Calculated properties

monoclinic HfO2 (No. 14), Ca-Cu pair (Ca(Hf)–Cu(i)), ground-state structure at each charge state q
functional: HSE06
remark: not checked against measurements
defect relaxation volume for q = 0: 11.9 Å³